Calculated properties

With r2SCAN, we obtain for the •As(Ga2As) dangling bond near the Al₂O₃/GaAs(001) interface with As termination (1.6 Å into the GaAs from interface 2, the lower As-terminated (001) face of GaAs against Al2O3, total charge 0, reaction: among the atoms of As-H + HF, a step that breaks As-H, As-H, Ga-As and Al-F and forms As-As, As-H, Ga-H, Al-F, O-Al and Al-F) (remark: one path at one site in one model; an end point may not be fully relaxed; not checked against measurements) an EFS relative to isolated neutral passivated site + HF(g) of -1.30 eV.
With r²SCAN+rVV10, we obtain for substitutional Mn_Ni at the coincidence boundary between NiAl (110) and two graphene sheets (one solute per 1.04 nm² of interface, 9:20 surface-cell match, rotation angle 30°, graphene under 0.8% and -1.2% in-plane strain) (remark: not checked against measurements; an idealized interface, with no sites tried inside the graphene) a surface segregation energy of a substitutional solute from bulk NiAl onto the NiAl fracture surface (< 0 when bound) of -0.64 eV.
Calculations on the band of the N-H stretch of hydrogen-bonded NH bonded to two Si (one mode per cell) at the reacting site after the step N-H* + SiPh(OMe)3 → N-SiPh(OMe)2* + MeOH on NH₂/NH-terminated β-Si₃N₄(0001) (6.0 NH₂ nm⁻², 6.0 NH nm⁻²) (1.5 nm² per periodic cell) with PBEsol (remark: such values missed their lab check in r2SCAN+rVV10; the product may have lower forms) yield a wave number (harmonic) of 3036 cm^-1.
Calculations on an In atom (bonded to 6 O; 2.77 Å from the defect) at interstitial H (charge -1; as a hydroxyl; nearest metals Zn at 2.4 Å, In at 2.8 Å, In at 2.9 Å, In at 3.0 Å and In at 3.1 Å) in amorphous In-Zn oxide (In:Zn = 2:1) with r2SCAN (remark: not checked against measurements; a learned potential made the glass; metals trap two of the electrons, and in HSE06 such forms are almost never as stable as charge +1; without the cell's charged background, about 0.2 eV higher per unit of positive charge; with the core hole its sign may differ) yield an initial-state contribution to the In 1s binding energy shift from the average over In atoms in the defect-free film of 0.01 eV and an initial-state chemical shift of the In 1s XPS binding energy from the same atom's defect-free value of 0.28 eV.
Calculations on the etch step *PdBr + *Br → PdBr2(g) (the Pd is an adatom, and takes Br from the terrace) on (111) surface of palladium carrying 1.0 Br per nm² on the terrace (1.05 nm² slab cell) with r²SCAN+rVV10 (remark: another form of the site takes a further ligand with no barrier; r2SCAN+rVV10's magnetism here may be an artefact; the saddle may be that of another motion) yield a zero-point energy correction to the barrier height of -0.01 eV.
With r²SCAN with semicore states, we obtain for an O atom (bonded to 4 Zn at 1.91 to 1.98 Å) in In-Zn-O in the amorphous phase (In:Zn at. ratio 1:5) (pristine, quenched model 3) (remark: such values missed their lab check; a learned potential made the glass) a ¹⁷O quadrupolar coupling constant C_Q of 1.62 MHz.
Calculations on the point defect Sc_Si in disilicon dinitride oxide (Si₂N₂O) [Cmc2₁, No. 36] (defect charge 0, electron spin 1/2, point symmetry ~C1) with PBEsol on HSE06 geometries yield a total spin population on the N atoms of 0.88 electrons, a total spin population on the O atoms of 0.12 electrons, a total spin population on the Sc atoms of -0.01 electrons and a total spin population on the Si atoms of 0.01 electrons.
Calculations on [TeF₃(OH)] in water (see-saw coordination, S = 0 state) with ωB97M-V/SMD//B3LYP-D4 with no outer waters yield a HOMO energy of -11.782 eV, an orbital energy of the possibly diffuse LUMO of -0.202 eV, a solvation free energy (continuum model) of -80.5 kJ mol⁻¹ and a molecular dipole moment of 5.00 D.
Calculations on the intermediate in the aqueous cleavage of the Ge-Ge bond of GeH2-Ge on an edge of a ten-atom cage cut from germanium and capped with H, as on a (100) face (a cluster model of germanium) by OH⁻ (3 further explicit waters, etchant at 1 mol/L, direct path with no adduct; at this point: with the bond broken and a new group on the center) with B3LYP-D4/C-PCM yield a Ge–Ge distance to the leaving group of 4.450 Å, a germanium–oxygen distance in the new bond of 1.841 Å and a new bond–leaving group bond angle of 42 degrees.
Calculations on the band of the Si-O stretch of OH bonded to Si (mixed with the bend of OH bonded to Si; motion of the slab's own bonds; 8 modes per cell) at the reacting site before the step In-O-H* + HfCl4 → In-O-HfCl3* + HCl (earlier: InMe3 binds at O-H and loses Me as CH4, then H2O replaces the grafted group's Me with OH, releasing CH4 (twice)) on Q³ α-cristobalite SiO₂(101) surface (4.9 SiOH nm⁻²) (1.6 nm² per periodic cell) with PBEsol (remark: such values missed their lab check in r2SCAN+rVV10) yield an intensity-weighted harmonic frequency ΣI_iω_i/ΣI_i of 938 cm^-1.
Calculations on a Zn atom (with a share of the trapped electrons; neighbours O at 1.94, 2.02 and 2.11 Å; nearest metal Ga at 2.58 Å; 1.56 Å from the defect) at an O vacancy with one H 2.3 Å away (charge -1; as H on metal; the missing O was bonded to 1 In and 2 Ga; the metals nearest to the vacant site are Ga at 1.5 Å, Zn at 1.6 Å, Zn at 2.3 Å, Ga at 2.5 Å and Ga at 3.0 Å) in am-InGaZnO₄ with r²SCAN ΔSCF (remark: not checked against measurements; a learned potential made the glass; metals trap two of the electrons, and in HSE06 such forms are almost never as stable as charge +1; without the cell's charged background, about 0.2 eV higher per unit of positive charge) yield a Zn 2p core-level shift (CLS) from the mean Zn binding energy in the pristine film of -0.15 eV.
Calculations on reacted RuO4 (split into ClO2Ru (with Cl from the slab, on Si) and 2 × O (on Si)) on Cl–Si(111) (one Si–Cl bond per top-layer atom) (θ = 0.87 nm⁻²) with r²SCAN on r²SCAN+rVV10 geometries (remark: other products may be lower) yield a ΔVL on adsorption with respect to the adsorbate-free substrate of 0.22 eV.